First-principles data

Crystal & Symmetry & Case & Method & Remark & Result & measured \\
\hline
TiNbRu$_{2}$ & P4/mmm, No. 123 & neutral niobium vacancy (V$_{\mathrm{Nb}}$), 32-atom cell, from the pure elements & PET-OMat-S (machine-learned potential) & - & defect formation energy 1.54 eV & - \\
(100) KNaGdTaO$_{5}$ surface & P4/nmm, No. 129 & 5.6 Å film & HISS & - & calculated band gap 4.85 eV & - \\
VPt$_{12}$Pd$_{3}$ & P4/mmm, No. 123 & - & r2SCAN+SOC & - & energy of formation -0.16 eV per atom & - \\
ZrTiI$_{4}$ & - & ultrathin sheet & PBEsol & - & electron affinity 3.82 eV & - \\
Sc$_{3}$Ni$_{8}$In & R3m, No. 160 & gallium-on-indium substitution (Ga$_{\mathrm{In}}$), 1 in 4 & HSE12 & - & density of states within about 0.4 eV of the Fermi level 0.494 states/eV per atom & - \\
(311) Cu$_{3}$Ge surface & Pm$\bar{3}$m, No. 221 & 5.5 Å film & GAM & - & work function 4.24 eV & Cu3Ge (ε1, orthorhombic, Pmmn): work function = 4.47 eV (film, epitaxial on c-plane sapphire, average, calibrated against HOPG, KPFM) \\
Y$_{3}$Sc$_{2}$AlN$_{6}$ & C2/m, No. 12 & neutral scandium-on-yttrium antisite (Sc$_{\mathrm{Y}}$) (site 2 of 2), 36-atom cell, from the pure elements & r2SCAN & - & defect formation energy -0.54 eV & - \\
TiRu$_{2}$Ni$_{2}$Al$_{3}$ & Cm, No. 8 & scandium-on-titanium substitution (Sc$_{\mathrm{Ti}}$), 1 in 4 & HISS & - & density of states within about 0.4 eV of the Fermi level 0.261 states/eV per atom & - \\
Zr3TiMoC5 & Cm & - & MS-PBEl & - & density of states within about 0.4 eV of the Fermi level 0.230 states/eV per atom & - \\
(110) MgTiZn$_{2}$ surface & Fm$\bar{3}$m, No. 225 & 11.1 Å film & PBEsol & - & density of states within about 0.2 eV of the Fermi level 0.669 states/eV per atom & - \\
Ag5F3Br2 & C2/m & - & HSEsol+SOC & - & calculated band gap 1.19 eV & - \\
MgIn$_{2}$GeO$_{6}$ & R3, No. 146 & neutral magnesium-on-indium antisite (Mg$_{\mathrm{In}}$) (site 1 of 2), 40-atom cell & PBEsol & doubtful: the moment doesn't fit the electron count, so bands are partly filled on this k-mesh & net spin moment of the cell 0.836 μB; largest spin moment on one atom 0.075 μB & - \\
(100) TlHgCl$_{3}$ surface & Pnma, No. 62 & 9.1 Å film & PBEsol & - & electron affinity 3.98 eV & - \\
Ta2Ru & I4/mmm & (001) surface, 4.8 Å film & HSE06 & - & work function 3.68 eV & - \\
(110) antifluorite Li$_{2}$O surface & - & 8.1 Å film & PBEsol & - & electron affinity 1.44 eV & - \\
AgHgF6 & P-1 & neutral Hg interstitial, 32-atom cell, from the pure elements & PBEsol & - & defect formation energy -3.00 eV & - \\
Y2RuNi & P4/mmm & La substituting for Y, 1 in 16 & HSE06 & - & density of states within about 0.4 eV of the Fermi level 0.341 states/eV per atom & - \\
rock-salt TiC & - & rhenium-on-titanium substitution (Re$_{\mathrm{Ti}}$), 1 in 16 & r2SCAN-L & - & density of states within about 0.4 eV of the Fermi level 0.273 states/eV per atom & - \\
Sn$_{3}$Si$_{5}$ & Fmm2, No. 42 & - & LDA & - & calculated gap between filled and empty levels 0.000 eV & - \\
Cd$_{2}$Zn$_{2}$SSe$_{3}$ & Amm2, No. 38 & neutral zinc vacancy (V$_{\mathrm{Zn}}$) (next to 4 Se), 32-atom cell & LDA & doubtful: the moment doesn't fit the electron count, so bands are partly filled on this k-mesh & net spin moment of the cell 0.521 μB; largest spin moment on one atom 0.108 μB & - \\
Pt3Pd & P63/mmc & (0001) surface, 7.0 Å film & r2SCAN & - & work function 5.79 eV & - \\
CaZr$_{2}$TeO$_{8}$ & Cmmm, No. 65 & barium-on-calcium substitution (Ba$_{\mathrm{Ca}}$), 1 in 4 & r2SCAN & - & substitution energy 2.44 eV & - \\
HfCuAl$_{2}$ & P4/mmm, No. 123 & neutral hafnium vacancy (V$_{\mathrm{Hf}}$), 32-atom cell, from the pure elements & SevenNet-l3i5 (machine-learned potential) & - & defect formation energy 2.02 eV & - \\
PbTi$_{3}$O$_{7}$ & P2$_{1}$/m, No. 11 & tantalum-on-titanium substitution (Ta$_{\mathrm{Ti}}$) (site 3 of 3), 1 in 12 & MS-PBEl & doubtful: it includes the strain energy of another functional's geometry & substitution energy 1.55 eV & - \\
Ta$_{4}$MoWO$_{12}$ & C2/m, No. 12 & - & r2SCAN & - & density 9.499 g/cm³; mean distance to the nearest neighbour 2.004 Å; lattice constant a 10.35 Å; lattice constant b 8.948 Å; lattice constant c 5.139 Å; β of the conventional cell 118.5 ° & - \\
CsRbY2Se4 & P-6m2 & (11-20) surface, 8.4 Å film & HSE06 & - & mean distance to the nearest neighbour 2.921 Å; distance between the film's outermost nuclei 7.565 Å; shortest distance between two atoms 2.706 Å & - \\
Pd5Sn & Cmme & (110) surface, 9.1 Å film & PBEsol & - & work function 5.07 eV & - \\
BaMgO$_{2}$ & P4/nmm, No. 129 & - & OFR2 & - & energy of formation -2.69 eV per atom & - \\
La$_{3}$Ir$_{7}$Pt$_{2}$ & C2/m, No. 12 & hafnium-on-lanthanum substitution (Hf$_{\mathrm{La}}$) (16-fold site), 1 in 9 & PET-OMat-S (machine-learned potential) & - & substitution energy 0.12 eV & - \\
(101) Sr$_{2}$La$_{4}$Sn$_{3}$O$_{2}$ surface & I4/mmm, No. 139 & 4.8 Å film & r2SCAN-L & - & electron affinity 2.22 eV & - \\
Co3Ag2Cu2 & I4mm & - & MACE-MPA-0 (machine-learned potential) & - & elastic constant C44 72.06 GPa; Poisson's ratio (Hill average) 0.324; longitudinal speed of sound in a polycrystal 4.525 km/s; transverse speed of sound in a polycrystal 2.310 km/s; elastic Debye temperature 324.5 K & - \\
WO$_{2}$ & Pbcn, No. 60 & - & vdW-DF-cx & - & calculated band gap 0.00 eV & - \\